Computed values

| formula | case | method | shortest Mn-O distance (center to ligand) [Å] | longest Mn-O distance (center to ligand) [Å] | smallest O-Mn-O angle [degrees] | largest O-Mn-O angle [degrees] |
|---|---|---|---|---|---|---|
| gaseous Mn(OH)(acac)⁻ | quintet, anion of: (acetylacetonato)(hydroxo)manganese | ωB97X-D3(BJ) | 1.937 | 1.964 | 99 | 133 |